| Formula | Case | Theory | Remark | Result |
|---|---|---|---|---|
| clean (110) surface of molybdenum | reaction Mo-[C3H7Si]* + MoCl5 → Mo-MoCl4* + [C3H7Si]Cl at a full inhibitor layer of trichloro(propyl)silane (bound by Si(nPr)Cl3 → SiC3H7* + 3 Cl*; 2.0 per nm²), A = 1.54 nm² per cell | rev-vdW-DF2//r2SCAN+rVV10 | not checked against measurements; its electronic state is in doubt; other bonds change too | ΔE_rxn (separated reactants → adsorbed products) -1.63 eV |
| reaction Ru(C2H5)Cp(CO)2* → Ru(C2H5)Cp(CO)* + CO* on Ru(10-15) | - | RPBE//rev-vdW-DF2 | this method puts whole depositions too far uphill | reaction energy with each species adsorbed separately -1.64 eV |